hydroxylated α-cristobalite SiO2(101) (single silanols, 4.9 OH/nm²), band of the bend of OH bonded to Si (mixed with the Si-O stretch of OH bonded to Si; motion of the slab's own bonds; the 2nd highest in wavenumber of 3 such; one mode per cell) at the reacting site after the step Ta-O-H* + HfCl4 → Ta-O-HfCl3* + HCl (earlier: TaCl5 binds at O-H and loses Cl as HCl, then H2O replaces the grafted group's Cl with OH, releasing HCl (four times)), 1.6 nm² cell
functional: r²SCAN+rVV10
remark: such values missed their lab check in r2SCAN+rVV10; the product may have lower forms
harmonic wavenumber: 953 cm-1